Calculated properties

## trigonal K2NiC2 (10-10) (P-3m1)
RPBE results
remark: relaxed again to a volume 12% larger than its try's
adsorption energy of H by RPBE: 0.21 eV

## orthorhombic Ru2Ge3 (021)
RPBE results
adsorption energy of H by RPBE: -0.22 eV
adsorption energy of S by RPBE: -1.02 eV
adsorption energy of H less that of S by RPBE: 0.80 eV

## monoclinic Ta7Nb2Te (100) (P21/c), slab: large
RPBE results
adsorption energy of H by RPBE: -0.41 eV
adsorption energy of Cl by RPBE: -0.47 eV
adsorption energy of H less that of Cl by RPBE: 0.06 eV

## ScGa3Al2 (P-4m2), (001) surface
RPBE results
adsorption energy of H by RPBE: 0.04 eV
adsorption energy of CO by RPBE: -0.30 eV
adsorption energy of H less that of CO by RPBE: 0.34 eV

## monoclinic ScHf2ZrC2N2 (001) (P21/m), slab: large
RPBE results
adsorption energy of H by RPBE: 0.58 eV

## 1T-TiSeS (0001)
RPBE results
adsorption energy of H by RPBE: 0.54 eV

## TaWCoTl (I4/mmm), (001) surface, slab: large
RPBE results
adsorption energy of H by RPBE: 0.22 eV

## tetragonal KAgO (110) (I4/mmm)
RPBE results
remark: relaxed again to a volume 10% larger than its try's
adsorption energy of H by RPBE: 0.17 eV

## Ni6AuGe (P4/mmm), (112) surface, slab: large
RPBE results
adsorption energy of H by RPBE: -0.53 eV
adsorption energy of Cl by RPBE: -0.94 eV
adsorption energy of H less that of Cl by RPBE: 0.41 eV

## Ni4ZnB4 (Immm), (112) surface
RPBE results
adsorption energy of H by RPBE: -0.43 eV
adsorption energy of S by RPBE: -1.36 eV
adsorption energy of H less that of S by RPBE: 0.93 eV

## TiNb4Se8 (P63/mmc), (0001) surface, slab: large
RPBE results
adsorption energy of H by RPBE: -0.34 eV

## trigonal Pd15B2 (0001) (P3), slab: large
RPBE results
adsorption energy of H by RPBE: -0.49 eV
adsorption energy of O by RPBE: 1.17 eV
adsorption energy of H less that of O by RPBE: -1.66 eV

## trigonal Rh5CuIn6 (0001) (P-3m1)
RPBE results
adsorption energy of H by RPBE: 0.05 eV

## TiRu2Ga2 (I4/mmm), (001) surface, slab: large
RPBE results
adsorption energy of H by RPBE: -0.10 eV
adsorption energy of CO by RPBE: -0.14 eV
adsorption energy of H less that of CO by RPBE: 0.04 eV

## monoclinic Rh5In4Al (001) (P2/m)
RPBE results
adsorption energy of H by RPBE: -0.21 eV

## monoclinic Ru5Os3PdPt (001) (Pm)
RPBE results
remark: relaxed again to a volume 8% larger than its try's
adsorption energy of H by RPBE: -0.17 eV